Simulation summary

HSE12s run on tetragonal MgZnY4Sc2N2 (I4/mmm, No. 139) (remark: doubtful: the cell and its end members may not have kept one structure) finished: MgY2ScN–ZnY2ScN mixing energy (P4/mmm endmembers as reference) = 7.786 meV per atom